First-principles data

rev-vdW-DF2//r2SCAN+rVV10 predicts that the reaction O-H* + SnMe(NMe2)3 → O-Sn(NMe2)3* + CH4 (first ligand exchange) on rutile SnO2(110), hydroxylated with 4.7 terminal OH/nm² and 4.7 bridging OH/nm² (1.29 nm² cell) (remark: not checked against measurements; charge probably enters the slab's conduction band, so it's sensitive to the k-mesh and method; sensitive to the slab's thickness) has a pre-reaction adsorption energy, negative when bound of -0.92 eV and an energy of reaction from isolated reactants to isolated products, at the best site identified of -1.21 eV.
rev-vdW-DF2 gives a Cp overlayer on the (100) face of rhodium (1.16 nm² cell) a work function at a coverage of 3.4 per nm² of 3.75 eV and a mean net charge per adsorbate from Bader analysis, coverage 3.4 per nm² of -0.33 e.